Calculated properties

| crystal | space group | functional | remark | energy of formation [eV/atom] | experimental value |
|---|---|---|---|---|---|
| AlB3N3Sb | #8 | vdW-DF2 | doubtful: it includes the strain energy of another functional's geometry | -0.4 | - |
| Mg2HfRh4In | P4/mmm | rVV10 | - | -0.7 | - |
| ordered SnPbSTe0.5Se0.5 | #6 | rev-vdW-DF2 | - | -0.5 | - |
| Cs2Rb2HFBr2 | #10 | r2SCAN+D3(BJ) | doubtful: it includes the strain energy of another functional's geometry | -1.8 | - |
| zirconium tungsten sulfide (ZrWS4) | #187 | HSE06+D3(BJ) | - | -1.2 | - |
| fluorite-type CoSi2 | Fm-3m | SCAN | - | -0.4 | formation enthalpy -0.341 eV/atom (CaF2 type, 298 K) |
| CGeSi4 | #44 | DFT-r2SCAN | - | 0.3 | - |
| Sc4S3O3 | #5 | BLYP | doubtful: it includes the strain energy of another functional's geometry | -2.8 | - |
| intermetallic La2InCu | #225 | DFT-r2SCAN | - | -0.3 | - |
| strontium zinc phosphide (SrZnP) | #12 | PBEsol+D3(BJ) | - | -0.8 | - |
| Cs2CuAuCl6 | I4/mmm | SOGGA11 | - | -1.1 | - |
| MoTi3Si4 | Pmm2 | DFT-HSE06 | doubtful: it includes the strain energy of another functional's geometry | -0.5 | - |
| intermetallic LuAlSn | #187 | SCAN | - | -0.4 | - |
| ZrSnS3Se | C2/m | DFT-r2SCAN | - | -1.1 | - |
| CdPb2SeTe2 | #119 | DFT-HSE06 | - | -0.4 | - |
| intermetallic MgPdGa | #187 | DFT-r2SCAN | - | -0.6 | - |
| LiSiNO | Pmmn | DFT-r2SCAN | - | -1.8 | - |
| intermetallic SrIrIn2 | #63 | DFT-r2SCAN | - | -0.5 | - |
| Rb3K3Hg3Te2Se | #44 | DFT-PBEsol | - | -0.7 | - |
| intermetallic CuAu3Ag8 | #12 | SOGGA | - | 0.0 | - |
| ordered Hg0.6Zn0.4Se0.4Te0.6 | #160 | DFT-HSE06 | - | -0.4 | - |
| calcium tin fluoride (CaSnF6) | #225 | PBEsol+D3(BJ)-ATM | - | -3.1 | - |
| intermetallic ScLa | #129 | DFT (LDA) | - | 0.1 | - |
| full-Heusler TiFe2Sn | - | RPA@r2SCAN | - | -0.3 | - |